Relaxed structures from a DFT study of these cases:
- C on O's site with added H near the interface of amorphous Al2O3 on β-Ga2O3(-201)
- C on O's site near the interface of amorphous Al2O3 on β-Ga2O3(-201)

They can include metastable forms and reference structures, such as a clean host or a free molecule. Learned potentials proposed many of the starting structures, and made any amorphous part.

A periodic cell (Al48CGa60O161, charge +3, net moment 1 μB), relaxed in r2SCAN:
270
Lattice="10.5862 0 0 0.3246 10.5813 0 0 0 25.3893" pbc="T T T"
Al 0.461 9.928 0.035
Ga 5.963 8.678 0.134
Ga 3.676 6.651 0.219
Ga 7.823 0.139 0.426
Ga 9.879 2.247 0.362
Ga 1.686 4.23 0.447
O 3.374 4.851 0.823
O 5.442 6.937 0.786
O 7.599 9.071 1.043
O 0.983 2.667 1.093
O 0.397 5.511 1.078
O 4.761 9.948 1.101
O 9.584 0.465 1.187
O 3.881 1.908 1.234
O 6.201 4.012 1.156
O 8.383 6.127 1.162
O 6.648 1.429 1.26
O 2.605 7.686 1.28
O 10.481 8.486 1.31
O 1.845 10.424 1.312
O 8.808 3.377 1.41
Ga 6.452 5.874 2.011
Ga 4.338 3.751 2.076
Ga 2.077 1.591 2.227
Ga 1.033 7.174 2.228
Ga 8.685 8.013 2.184
Ga 3.209 9.268 2.151
Ga 5.068 0.781 2.406
Ga 7.265 2.887 2.473
Ga 9.374 4.936 2.47
Ga 10.836 10.101 2.628
O 4.939 5.295 3.129
O 2.768 3.195 3.167
O 7.119 7.344 3.16
O 3.318 0.374 3.29
O 5.504 2.511 3.33
O 9.889 6.701 3.256
O 7.662 4.621 3.357
O 2.058 6.029 3.429
O 4.276 8.188 3.421
O 1.486 8.82 3.398
O 0.628 1.061 3.495
O 9.258 9.43 3.469
O 6.442 10.253 3.521
O 8.308 1.762 3.615
O 10.505 3.924 3.578
Ga 3.776 6.488 3.921
Ga 1.652 4.346 4.04
Ga 5.982 8.525 3.993
Ga 7.788 0.089 4.144
Ga 10.003 2.252 4.129
Ga 3.197 0.504 5.133
Ga 9.75 6.86 5.111
Ga 5.378 2.627 5.171
Ga 7.554 4.747 5.191
Ga 1.376 8.941 5.223
O 4.882 0.955 5.749
O 7.055 3.076 5.79
O 9.247 5.199 5.751
O 3.654 6.598 5.849
O 0.829 7.281 5.76
O 3.048 9.433 5.768
O 4.233 3.816 5.948
O 1.485 4.473 5.913
O 6.407 5.94 5.943
O 5.86 8.699 5.891
O 7.676 0.242 6.001
O 2.064 1.692 5.954
O 9.861 2.37 5.992
O 8.611 8.023 5.958
O 10.788 10.143 5.982
Ga 0.506 1.112 6.944
Ga 2.67 3.235 6.926
Ga 4.84 5.377 6.9
Ga 1.9 6.218 6.911
Ga 7.049 7.464 6.928
Ga 4.093 8.338 6.903
Ga 8.106 1.997 6.993
Ga 10.289 4.119 6.954
Ga 9.231 9.562 6.955
Ga 6.25 10.454 6.959
O 3.091 5.008 7.948
O 5.267 7.117 7.944
O 9.311 0.75 7.998
O 0.92 2.878 7.96
O 8.743 3.523 8.047
O 0.366 5.625 8.004
O 2.535 7.752 7.981
O 7.462 9.194 7.981
O 4.721 9.857 7.997
O 6.554 1.411 8.053
O 1.516 0.062 8.229
O 3.686 2.191 8.226
O 5.866 4.344 8.234
O 8.066 6.399 8.242
O 10.239 8.528 8.256
Ga 3.23 0.479 8.727
Ga 5.38 2.652 8.691
Ga 9.785 6.818 8.741
Ga 1.372 8.946 8.739
Ga 7.575 4.723 8.769
Ga 9.214 0.882 9.822
Ga 0.802 3.029 9.786
Ga 2.896 5.179 9.775
Ga 5.122 7.281 9.773
Ga 7.382 9.255 9.817
O 0.288 1.38 10.424
O 2.473 3.496 10.405
O 4.579 5.628 10.374
O 6.826 7.612 10.401
O 8.981 9.841 10.489
O 3.119 0.616 10.598
O 5.331 2.773 10.635
O 10.244 4.246 10.572
O 1.789 6.375 10.633
O 9.645 6.974 10.625
O 1.223 9.119 10.632
O 6.191 10.43 10.617
O 8.072 2.052 10.728
O 7.425 4.764 10.712
O 4.013 8.421 10.684
Ga 6.415 1.402 11.39
Ga 1.337 0.282 11.591
Ga 3.509 2.374 11.576
Ga 8.785 3.646 11.6
Ga 5.576 4.606 11.56
Ga 0.261 5.781 11.63
Ga 7.881 6.566 11.61
Ga 10.081 8.749 11.645
Ga 2.408 7.884 11.651
Ga 4.65 9.919 11.681
O 4.644 1.085 12.63
O 2.015 1.784 12.632
O 4.158 3.916 12.632
O 8.543 8.113 12.592
O 10.588 10.346 12.64
O 9.121 5.387 12.703
O 6.272 6.008 12.662
O 2.837 9.603 12.661
O 9.775 2.627 12.847
O 1.293 4.713 12.833
O 0.658 7.6 12.797
O 3.386 6.832 12.94
O 5.808 8.829 12.942
O 7.212 3.108 13.242
Ga 9.123 0.987 13.349
C 7.116 1.767 13.312
Ga 0.886 3.014 13.328
Ga 2.974 5.115 13.428
Ga 5.069 7.225 13.414
Ga 7.416 8.476 13.899
Al 4.602 1.157 14.404
Al 2.76 9.75 14.415
O 6.41 1.527 14.543
Al 9.194 5.602 14.491
Al 0.538 7.745 14.624
O 4.41 10.139 14.892
O 7.883 6.776 14.98
O 1.331 0.357 15.111
Al 7.101 3.439 15.138
O 0.191 6.081 15.112
O 9.065 1.024 15.206
O 0.916 2.999 15.177
O 8.792 4.033 15.189
O 2.937 5.107 15.241
O 2.127 8.317 15.203
O 3.669 2.349 15.343
O 5.714 4.554 15.279
O 5.325 7.439 15.295
O 7.314 9.516 15.364
O 9.96 8.872 15.468
Al 6.424 6.166 15.897
Al 2.008 1.793 15.968
Al 7.258 0.686 16.147
Al 9.958 2.955 16.145
Al 4.102 3.982 16.132
Al 10.642 10.495 16.07
Al 5.497 9.114 16.194
Al 1.443 5.284 16.452
O 7.43 2.494 16.643
Al 8.502 8.604 16.733
O 5.545 0.284 16.895
Al 2.313 8.427 17.029
O 0.05 1.518 17.103
O 10.626 4.278 17.207
O 7.012 5.358 17.319
O 3.938 9.148 17.272
O 2.703 4.258 17.408
O 1.498 6.878 17.357
O 6.733 8.191 17.394
O 1.05 9.643 17.417
O 8.597 10.379 17.376
O 2.588 1.16 17.549
O 5.1 3.623 17.724
O 9.305 7.28 17.716
Al 4.071 0.244 17.911
Al 6.907 3.463 18.106
Al 1.029 0.595 18.318
Al 8.266 5.966 18.37
Al 3.791 4.173 18.769
O 8.494 4.203 18.846
Al 0.353 7.426 18.764
Al 10.26 4.11 18.925
Al 7.75 0.498 19.011
O 6.661 1.925 19.117
Al 6.587 8.235 19.195
O 4.409 0.469 19.641
O 10.652 5.763 19.571
O 2.08 7.936 19.603
O 4.141 5.609 19.689
O 7.49 6.767 19.732
O 4.886 8.353 19.731
O 0.498 2.857 19.825
O 7.525 9.585 19.797
O 9.157 0.693 19.944
O 10.294 8.611 19.93
O 1.174 0.202 19.956
O 3.481 2.943 19.991
Al 3.568 7.21 20.18
Al 5.226 2.1 20.273
Al 1.947 3.062 20.843
Al 4.421 9.752 20.807
O 5.823 3.743 20.92
Al 1.233 9.139 20.866
Al 10.541 1.27 20.964
Al 9.075 9.57 20.958
Al 0.308 5.811 21.341
Al 5.017 5.313 21.352
Al 7.981 6.48 21.432
O 1.655 4.654 21.666
O 9.227 5.212 21.831
O 4.068 6.865 21.842
O 2.919 9.432 21.757
O 5.429 1.481 21.948
O 10.619 10.225 21.947
O 1.565 1.819 21.969
O 0.909 7.32 21.994
O 8.658 8.009 21.956
O 6.389 6.252 22.077
O 5.549 9.327 22.085
O 9.503 2.204 22.249
O 8.155 10.549 22.329
O 4.278 4.378 22.733
Al 6.169 0.072 22.762
Al 5.612 3.132 22.764
Al 8.891 3.72 22.919
Al 5.475 7.655 22.852
Al 2.648 4.755 23.178
Al 9.255 0.651 23.256
O 7.189 3.702 23.483
Al 3.101 9.411 23.566
Al 1.736 1.717 23.701
Al 0.985 7.367 23.737
Al 8.626 8.27 23.718
O 6.913 7.956 24.003
O 3.058 0.531 24.096
O 2.057 3.405 24.154
O 2.2 6.131 24.212
O 9.874 7.025 24.242
O 4.268 8.171 24.199
O 1.523 8.952 24.258
O 0.234 1.022 24.37
O 5.272 2.409 24.397
O 9.757 4.138 24.415
O 9.409 9.719 24.415
O 6.205 10.496 24.509
O 8.259 1.666 24.676
Al 4.489 0.967 25.145
Al 6.817 2.875 25.149
Al 9.584 5.647 25.304

A periodic cell (Al48CGa60O161), relaxed in r2SCAN:
270
Lattice="10.5862 0 0 0.3246 10.5813 0 0 0 25.3893" pbc="T T T"
Al 0.471 9.915 0.037
Ga 5.973 8.669 0.127
Ga 3.681 6.649 0.226
Ga 7.835 0.133 0.432
Ga 9.88 2.246 0.356
Ga 1.693 4.228 0.445
O 3.382 4.846 0.827
O 5.45 6.933 0.791
O 7.607 9.065 1.038
O 0.987 2.663 1.087
O 0.403 5.506 1.078
O 4.764 9.945 1.106
O 9.595 0.461 1.185
O 3.881 1.903 1.238
O 6.204 4.009 1.16
O 8.39 6.126 1.166
O 6.652 1.426 1.265
O 2.611 7.686 1.287
O 10.492 8.483 1.314
O 1.851 10.42 1.316
O 8.812 3.381 1.413
Ga 6.458 5.876 2.03
Ga 4.341 3.756 2.094
Ga 2.079 1.596 2.234
Ga 8.693 8.016 2.191
Ga 3.214 9.269 2.173
Ga 1.042 7.181 2.253
Ga 5.065 0.788 2.426
Ga 7.269 2.894 2.486
Ga 9.381 4.942 2.487
Ga 10.843 10.107 2.636
O 4.938 5.305 3.136
O 2.763 3.206 3.169
O 7.122 7.356 3.162
O 3.314 0.383 3.3
O 5.501 2.525 3.335
O 9.894 6.714 3.262
O 7.661 4.638 3.358
O 2.074 6.026 3.432
O 4.29 8.182 3.417
O 1.489 8.829 3.412
O 0.629 1.074 3.49
O 9.257 9.443 3.456
O 6.456 10.25 3.506
O 8.327 1.76 3.597
O 10.525 3.923 3.57
Ga 3.784 6.494 3.967
Ga 5.987 8.532 4.021
Ga 1.66 4.355 4.08
Ga 7.793 0.098 4.159
Ga 10.009 2.261 4.154
Ga 9.742 6.899 5.135
Ga 3.18 0.538 5.159
Ga 5.362 2.666 5.196
Ga 7.546 4.786 5.21
Ga 1.371 8.969 5.254
O 4.884 0.974 5.71
O 7.063 3.096 5.742
O 9.256 5.22 5.718
O 0.837 7.295 5.743
O 3.059 9.445 5.745
O 4.209 3.862 5.94
O 1.483 4.506 5.94
O 6.394 5.98 5.944
O 3.654 6.621 5.87
O 8.594 8.076 5.942
O 5.852 8.722 5.899
O 7.673 0.275 5.994
O 2.05 1.737 5.962
O 9.861 2.405 5.997
O 10.777 10.185 5.972
Ga 4.084 8.368 6.945
Ga 0.489 1.154 6.986
Ga 8.092 2.049 7.01
Ga 2.667 3.272 6.984
Ga 10.277 4.166 6.988
Ga 4.84 5.401 6.953
Ga 1.886 6.253 6.963
Ga 7.04 7.508 6.961
Ga 9.219 9.609 6.984
Ga 6.241 10.502 6.97
O 9.3 0.794 7.997
O 6.532 1.464 8
O 0.906 2.926 7.993
O 8.716 3.597 8.002
O 3.093 5.047 7.993
O 0.332 5.688 8.005
O 5.261 7.143 7.978
O 2.505 7.804 7.957
O 7.448 9.251 7.985
O 4.7 9.911 7.969
O 1.526 0.078 8.198
O 3.715 2.21 8.208
O 5.881 4.337 8.213
O 8.077 6.445 8.202
O 10.242 8.561 8.238
Ga 3.221 0.523 8.757
Ga 5.395 2.664 8.799
Ga 7.566 4.787 8.805
Ga 9.762 6.877 8.802
Ga 1.363 8.985 8.783
Ga 9.174 0.958 9.847
Ga 5.147 7.283 9.849
Ga 7.314 9.392 9.842
Ga 0.769 3.08 9.854
Ga 2.965 5.187 9.864
O 0.284 1.39 10.385
O 2.474 3.502 10.399
O 4.657 5.613 10.441
O 6.841 7.714 10.407
O 8.958 9.902 10.492
O 5.806 0.016 10.561
O 3.064 0.653 10.601
O 8.019 2.182 10.578
O 10.2 4.292 10.612
O 3.964 8.467 10.599
O 1.208 9.129 10.638
O 5.289 2.788 10.668
O 7.465 4.958 10.659
O 1.804 6.379 10.656
O 9.647 7.053 10.663
Ga 1.306 0.317 11.628
Ga 6.472 1.539 11.578
Ga 8.649 3.704 11.645
Ga 4.598 10.015 11.613
Ga 3.49 2.436 11.658
Ga 5.696 4.576 11.727
Ga 0.238 5.81 11.678
Ga 7.867 6.69 11.716
Ga 2.423 7.91 11.662
Ga 10.048 8.788 11.693
O 1.934 1.846 12.617
O 10.65 10.354 12.639
O 4.54 1.154 12.686
O 6.972 3.483 12.735
O 4.117 3.98 12.66
O 6.306 6.123 12.712
O 8.475 8.246 12.671
O 2.821 9.624 12.663
O 9.717 2.638 12.814
O 9.132 5.495 12.759
O 0.662 7.586 12.798
O 5.637 8.918 12.809
O 1.286 4.728 12.855
O 3.429 6.878 12.958
C 7.219 0.769 13.207
Ga 9.14 0.97 13.361
Ga 0.807 3.045 13.382
Ga 7.311 9.44 13.425
Ga 2.961 5.173 13.45
Ga 5.131 7.304 13.469
Al 4.658 1.119 14.439
Al 2.798 9.715 14.428
O 6.537 1.486 14.537
Al 7.023 3.363 14.497
Al 9.192 5.524 14.568
Al 0.581 7.662 14.611
O 4.471 10.081 14.914
O 8.658 3.889 15.018
O 0.232 5.989 15.117
O 1.349 0.254 15.171
O 9.191 1.003 15.24
O 0.811 2.933 15.219
O 5.744 4.402 15.217
O 2.184 8.234 15.18
O 2.935 5.034 15.265
O 8.04 6.65 15.328
O 5.352 7.322 15.325
O 7.301 9.406 15.317
O 3.639 2.261 15.358
O 10.015 8.762 15.443
Al 6.458 6.007 15.876
Al 1.914 1.73 16.012
Al 7.372 0.615 16.125
Al 4.101 3.869 16.09
Al 9.686 2.73 16.167
Al 5.594 9.017 16.171
Al 10.58 10.368 16.172
Al 1.387 5.146 16.437
Al 8.466 8.255 16.418
O 7.816 2.339 16.822
O 5.639 0.218 16.934
Al 2.373 8.311 16.987
O 0.136 1.403 17.157
O 10.5 4.172 17.172
O 3.991 9.059 17.266
O 8.726 10.25 17.303
O 2.659 4.128 17.413
O 6.914 5.251 17.392
O 1.534 6.773 17.355
O 6.76 8.103 17.381
O 1.089 9.479 17.463
O 2.642 1.058 17.555
O 5.096 3.49 17.673
O 9.321 7.167 17.708
Al 4.134 0.163 17.88
Al 6.962 3.386 18.032
Al 1.115 0.45 18.301
Al 8.221 5.907 18.353
Al 3.805 4.082 18.724
Al 0.339 7.385 18.698
Al 7.8 0.456 18.888
Al 10.236 4.068 18.902
O 8.476 4.195 18.924
O 6.671 1.876 19.126
Al 6.635 8.215 19.146
O 4.424 0.407 19.638
O 10.708 5.71 19.558
O 2.114 7.881 19.629
O 4.167 5.525 19.668
O 7.503 6.749 19.732
O 4.931 8.292 19.73
O 7.544 9.575 19.764
O 9.148 0.65 19.938
O 0.478 2.844 19.862
O 10.313 8.555 19.929
O 1.181 0.156 19.967
O 3.501 2.897 20
Al 3.608 7.14 20.133
Al 5.256 2.038 20.261
Al 1.955 3.034 20.828
Al 1.248 9.081 20.85
Al 4.433 9.687 20.785
Al 10.541 1.245 20.925
Al 9.079 9.556 20.907
O 5.837 3.686 20.958
Al 5.041 5.261 21.339
Al 0.337 5.782 21.309
Al 8 6.455 21.41
O 1.68 4.627 21.672
O 9.251 5.196 21.84
O 4.09 6.817 21.816
O 2.933 9.402 21.763
O 8.661 7.99 21.944
O 10.622 10.201 21.941
O 5.428 1.439 21.96
O 1.579 1.797 21.968
O 0.916 7.286 22.004
O 6.413 6.209 22.08
O 5.553 9.285 22.086
O 9.506 2.178 22.252
O 8.159 10.505 22.344
Al 6.171 0.032 22.754
Al 5.622 3.096 22.759
O 4.299 4.361 22.755
Al 5.487 7.612 22.834
Al 8.9 3.703 22.91
Al 9.273 0.617 23.235
Al 2.664 4.735 23.174
O 7.199 3.676 23.494
Al 3.109 9.388 23.558
Al 1.744 1.698 23.694
Al 0.985 7.344 23.738
Al 8.632 8.265 23.693
O 6.921 7.936 24
O 3.061 0.507 24.105
O 2.071 3.387 24.159
O 2.202 6.107 24.22
O 9.873 7.014 24.248
O 4.271 8.136 24.191
O 1.533 8.928 24.264
O 0.244 1.004 24.37
O 5.278 2.386 24.405
O 9.761 4.121 24.419
O 9.424 9.701 24.419
O 6.2 10.471 24.507
O 8.264 1.65 24.684
Al 4.492 0.946 25.155
Al 6.819 2.86 25.156
Al 9.586 5.634 25.308

A periodic cell (Al48CGa60O161, charge +2), relaxed in r2SCAN:
270
Lattice="10.5862 0 0 0.3246 10.5813 0 0 0 25.3893" pbc="T T T"
Al 0.477 9.922 0.027
Ga 5.971 8.672 0.137
Ga 3.695 6.646 0.232
Ga 9.897 2.247 0.339
Ga 7.838 0.137 0.414
Ga 1.724 4.212 0.464
O 3.408 4.843 0.824
O 5.461 6.934 0.794
O 7.64 9.052 1.004
O 1.012 2.639 1.068
O 0.426 5.482 1.082
O 4.786 9.952 1.099
O 9.606 0.46 1.157
O 6.675 1.434 1.245
O 3.91 1.907 1.237
O 6.228 4.008 1.151
O 8.41 6.112 1.164
O 2.623 7.69 1.28
O 10.507 8.485 1.306
O 1.866 10.422 1.309
O 8.841 3.382 1.4
Ga 6.484 5.875 2.019
Ga 4.369 3.754 2.091
Ga 2.099 1.592 2.235
Ga 1.062 7.181 2.248
Ga 8.716 8.018 2.188
Ga 3.23 9.269 2.168
Ga 5.088 0.79 2.42
Ga 7.298 2.895 2.473
Ga 9.408 4.939 2.493
Ga 10.863 10.11 2.625
O 4.97 5.299 3.131
O 7.147 7.356 3.15
O 2.785 3.205 3.161
O 3.34 0.382 3.298
O 5.535 2.519 3.334
O 9.922 6.712 3.257
O 7.693 4.627 3.362
O 2.1 6.029 3.428
O 4.312 8.185 3.413
O 1.513 8.829 3.403
O 0.649 1.07 3.49
O 9.28 9.447 3.452
O 6.481 10.252 3.502
O 8.35 1.765 3.597
O 10.55 3.921 3.576
Ga 3.815 6.49 3.952
Ga 6.013 8.53 4.008
Ga 1.688 4.357 4.071
Ga 7.816 0.103 4.154
Ga 10.033 2.259 4.155
Ga 9.785 6.886 5.127
Ga 3.223 0.53 5.154
Ga 5.411 2.653 5.19
Ga 7.591 4.766 5.21
Ga 1.416 8.958 5.241
O 4.923 0.968 5.729
O 9.293 5.214 5.732
O 0.873 7.288 5.748
O 7.101 3.086 5.773
O 3.097 9.443 5.755
O 1.526 4.502 5.939
O 6.441 5.96 5.946
O 3.701 6.606 5.859
O 8.636 8.057 5.943
O 5.894 8.708 5.894
O 7.715 0.27 6
O 2.098 1.728 5.973
O 9.897 2.4 6.006
O 4.263 3.842 5.959
O 10.832 10.172 5.986
Ga 4.889 5.389 6.943
Ga 1.932 6.236 6.946
Ga 7.087 7.482 6.95
Ga 4.139 8.348 6.923
Ga 0.538 1.147 6.978
Ga 8.139 2.043 7.028
Ga 2.709 3.269 6.974
Ga 10.312 4.161 6.987
Ga 9.263 9.593 6.964
Ga 6.293 10.486 6.963
O 2.564 7.779 7.937
O 9.358 0.787 8.003
O 6.586 1.446 8.045
O 0.948 2.932 7.993
O 8.766 3.583 8.046
O 3.145 5.041 7.993
O 0.379 5.67 8.029
O 5.311 7.12 7.974
O 7.494 9.228 7.975
O 4.763 9.889 7.977
O 1.582 0.085 8.224
O 3.744 2.216 8.237
O 8.106 6.427 8.231
O 10.277 8.55 8.23
O 5.923 4.345 8.255
Ga 3.292 0.508 8.733
Ga 1.415 8.962 8.717
Ga 5.429 2.668 8.774
Ga 9.797 6.869 8.787
Ga 7.614 4.77 8.857
Ga 9.294 0.921 9.845
Ga 0.802 3.122 9.833
Ga 5.203 7.226 9.835
Ga 7.371 9.354 9.816
Ga 3.022 5.2 9.852
O 0.387 1.412 10.379
O 2.509 3.525 10.406
O 6.88 7.692 10.421
O 4.7 5.589 10.507
O 4.009 8.435 10.546
O 9.01 9.888 10.463
O 3.227 0.666 10.623
O 1.827 6.375 10.635
O 1.27 9.103 10.569
O 6.229 10.555 10.615
O 8.19 2.168 10.654
O 5.347 2.742 10.699
O 10.246 4.256 10.726
O 7.496 4.909 10.731
O 9.652 7.048 10.669
Ga 6.66 1.565 11.448
Ga 1.438 0.281 11.484
Ga 3.568 2.467 11.591
Ga 2.464 7.893 11.595
Ga 10.053 8.762 11.644
Ga 4.667 9.912 11.591
Ga 0.265 5.849 11.682
Ga 8.722 3.696 11.798
Ga 5.799 4.544 11.822
Ga 7.867 6.711 11.755
O 10.776 10.297 12.491
O 2.084 1.827 12.6
O 2.848 9.601 12.577
O 4.181 3.931 12.688
O 8.455 8.341 12.69
O 1.353 4.797 12.84
O 9.153 5.523 12.787
O 6.335 6.107 12.787
O 0.622 7.6 12.801
O 5.624 8.812 12.789
O 9.853 2.542 12.944
O 7.124 3.482 12.909
O 4.754 0.863 13.004
O 3.414 6.897 12.971
C 6.22 0.827 13.176
Ga 0.971 3.111 13.286
Ga 3.033 5.177 13.442
Ga 7.22 9.508 13.414
Ga 5.112 7.264 13.514
Ga 10.011 0.886 13.725
Al 2.611 9.716 14.31
O 6.311 1.499 14.486
Al 9.149 5.576 14.574
Al 0.447 7.705 14.616
Al 7.047 3.265 14.74
O 1.113 0.403 14.852
Al 4.552 0.96 14.937
O 4.217 9.913 14.951
O 8.842 0.709 15.056
O 0.845 3.025 15.147
O 8.728 3.955 15.12
O 10.766 6.036 15.133
O 5.663 4.376 15.238
O 1.975 8.365 15.226
O 2.916 5.069 15.251
O 7.904 6.618 15.325
O 7.113 9.413 15.319
O 3.47 2.254 15.448
O 5.236 7.277 15.388
O 9.813 8.718 15.49
Al 6.325 5.938 15.871
Al 7.165 0.626 16.034
Al 1.746 1.704 15.98
Al 9.916 3.081 16.147
Al 4.018 3.875 16.131
Al 5.368 8.961 16.206
Al 10.131 10.339 16.33
Al 8.266 8.141 16.356
O 7.351 2.433 16.474
Al 1.449 5.317 16.457
O 5.272 0.388 16.687
O 10.481 1.519 16.94
Al 2.163 8.495 17.051
O 10.642 4.307 17.214
O 3.821 9.116 17.35
O 8.535 10.424 17.3
O 6.778 5.283 17.433
O 1.404 6.915 17.365
O 6.656 8.228 17.423
O 2.696 4.34 17.454
O 0.817 9.648 17.46
O 2.324 1.076 17.553
O 5.021 3.441 17.706
O 9.18 7.162 17.708
Al 3.86 0.243 17.902
Al 6.857 3.378 17.936
Al 0.649 0.631 18.423
Al 8.119 5.889 18.375
Al 10.788 7.375 18.706
Al 3.813 4.166 18.763
O 8.487 4.152 18.751
Al 7.916 0.533 18.946
Al 10.254 4.117 18.921
O 6.739 1.886 19.083
Al 6.66 8.297 19.199
O 9.542 0.898 19.456
O 4.417 0.47 19.587
O 10.637 5.752 19.59
O 2.122 7.926 19.616
O 4.21 5.599 19.675
O 4.954 8.373 19.748
O 0.573 2.9 19.806
O 7.49 6.779 19.77
O 7.692 9.629 19.799
O 10.291 8.572 19.936
O 1.283 0.165 19.964
O 3.527 2.95 20.009
Al 3.629 7.211 20.136
Al 5.278 2.086 20.221
Al 1.996 3.08 20.84
Al 1.293 9.115 20.802
Al 4.425 9.768 20.791
Al 10.623 1.27 20.937
O 5.866 3.721 20.924
Al 9.074 9.379 21.046
Al 5.037 5.292 21.338
Al 0.33 5.802 21.34
Al 7.975 6.411 21.451
O 1.681 4.659 21.679
O 9.243 5.17 21.831
O 4.09 6.856 21.82
O 2.941 9.433 21.775
O 10.569 10.235 21.844
O 5.449 1.458 21.913
O 1.579 1.834 21.967
O 0.897 7.311 22.014
O 8.659 7.923 22.028
O 6.396 6.212 22.114
O 5.568 9.318 22.071
O 9.491 2.169 22.172
O 8.167 10.531 22.274
Al 6.183 0.059 22.744
Al 5.629 3.111 22.738
O 4.293 4.358 22.718
Al 5.475 7.642 22.841
Al 8.905 3.681 22.899
Al 9.26 0.631 23.218
Al 2.675 4.755 23.182
O 7.207 3.677 23.473
Al 3.114 9.404 23.57
Al 1.76 1.717 23.702
Al 1 7.35 23.751
Al 8.63 8.203 23.798
O 6.907 7.936 24.011
O 3.073 0.526 24.103
O 2.085 3.403 24.157
O 2.231 6.129 24.22
O 4.281 8.166 24.198
O 0.244 1.007 24.327
O 9.895 6.978 24.278
O 1.531 8.945 24.252
O 5.285 2.393 24.378
O 9.78 4.084 24.401
O 9.431 9.693 24.376
O 6.23 10.489 24.496
O 8.275 1.646 24.644
Al 4.511 0.956 25.149
Al 6.823 2.861 25.142
Al 9.607 5.583 25.321
